Within DFT (r2SCAN), a Zn atom (bonded to 4 O; 3.59 Å from the defect) at interstitial H (charge -1; as H on metal; nearest metals Zn at 1.7 Å, Zn at 1.8 Å, Zn at 2.7 Å, Zn at 3.1 Å and Zn at 3.2 Å) in amorphous In-Ga-Zn oxide (In:Ga:Zn = 5:1:6) (remark: such values missed their lab check; a learned potential made the glass; usually not the lowest form at this charge) is found to have a ⁶⁷Zn NQCC (C_Q) of 18.6 MHz and an asymmetry parameter η of the electric field gradient tensor of 0.30.